Calculated properties

Calculations on the gas-phase reaction Zr(NEtMe)(OMe)3 → Zr(NEtMe)(OMe)2 + OMe with a collision-limit estimate on PBE0-D3(BJ) (remark: not checked against measurements) yield a log10 of an upper bound on the high-pressure rate constant in s⁻¹ at 200 °C of -30.0, a log10 of an upper bound on the high-pressure rate constant in s⁻¹ at 300 °C of -21.3 and a log10 of an upper bound on the high-pressure rate constant in s⁻¹ at 400 °C of -15.2.

Calculations on the gas-phase reaction AlMe2 → AlMe + Me with a collision-limit estimate on PBE0-D3(BJ) (remark: not checked against measurements) yield a log10 of an upper bound on the high-pressure rate constant in s⁻¹ at 200 °C of -5.1, a log10 of an upper bound on the high-pressure rate constant in s⁻¹ at 300 °C of -1.2 and a log10 of an upper bound on the high-pressure rate constant in s⁻¹ at 400 °C of 1.4.

Calculations on the gas-phase reaction AlMe2Cl(PMe3) → AlMe2Cl + PMe3 with a collision-limit estimate on PBE0-D3(BJ) (remark: not checked against measurements) yield a log10 of an upper bound on the high-pressure rate constant in s⁻¹ at 200 °C of 5.7, a log10 of an upper bound on the high-pressure rate constant in s⁻¹ at 300 °C of 7.9 and a log10 of an upper bound on the high-pressure rate constant in s⁻¹ at 400 °C of 9.4.

With a collision-limit estimate on CCSD(T)//PBE0-D3(BJ), we obtain for the gas-phase reaction [Hf(SiH3)4]2 → 2 Hf(SiH3)4 (remark: not checked against measurements) a log10 of an upper bound on the high-pressure rate constant in s⁻¹ at 200 °C of -24.3, a log10 of an upper bound on the high-pressure rate constant in s⁻¹ at 300 °C of -15.7 and a log10 of an upper bound on the high-pressure rate constant in s⁻¹ at 400 °C of -9.6.

With a collision-limit estimate on CCSD(T)//PBE0-D3(BJ), we obtain for the gas-phase reaction Rh(hfac)(C2H4)2 → Rh(C2H4)2 + hfac (hfac: hexafluoroacetylacetonato) (remark: not checked against measurements) a log10 of an upper bound on the high-pressure rate constant in s⁻¹ at 200 °C of -24.2, a log10 of an upper bound on the high-pressure rate constant in s⁻¹ at 300 °C of -16.2 and a log10 of an upper bound on the high-pressure rate constant in s⁻¹ at 400 °C of -10.6.

Calculations on the gas-phase reaction Cu(hfac)2(thf) → Cu(hfac)2 + THF (hfac: hexafluoroacetylacetonato, thf: tetrahydrofuran) with a collision-limit estimate on PBE0-D3(BJ) (remark: not checked against measurements; at the collision or kT/h limit) yield a log10 of an upper bound on the high-pressure rate constant in s⁻¹ at 300 °C of 13.1.

With a collision-limit estimate on PBE0-D3(BJ), we obtain for the gas-phase reaction [AlH2Cl]2 → 2 AlH2Cl (remark: not checked against measurements) a log10 of an upper bound on the high-pressure rate constant in s⁻¹ at 200 °C of 2.7, a log10 of an upper bound on the high-pressure rate constant in s⁻¹ at 300 °C of 5.2 and a log10 of an upper bound on the high-pressure rate constant in s⁻¹ at 400 °C of 7.0.

With a collision-limit estimate on ωB97M-V//PBE0-D3(BJ), we obtain for the gas-phase reaction In(OMe)3 → In(OMe)2 + OMe (remark: not checked against measurements) a log10 of an upper bound on the high-pressure rate constant in s⁻¹ at 200 °C of -11.5, a log10 of an upper bound on the high-pressure rate constant in s⁻¹ at 300 °C of -6.2 and a log10 of an upper bound on the high-pressure rate constant in s⁻¹ at 400 °C of -2.5.